Simulation summary

1. CdZnSn2Sb4 (space group I-4): r2SCAN+rVV10 density 5.73 g/cm³, energy above competing phases 4 meV/atom, cohesive energy 2.70 eV/atom
2. BiO2 (space group C2/c): r2SCAN+rVV10 density 9.54 g/cm³, energy above competing phases -13 meV/atom, cohesive energy 3.92 eV/atom
3. Sb1 Se3 Y1 (space group Pnma, no. 62): r2SCAN+rVV10 density 5.70 g/cm³, energy above competing phases 27 meV/atom, cohesive energy 4.25 eV/atom
4. Be1 Mo2 (space group I4/mcm, no. 140): r2SCAN density 8.57 g/cm³, energy above competing phases 76 meV/atom, cohesive energy 5.11 eV/atom, states at Fermi level 0.42 per eV per atom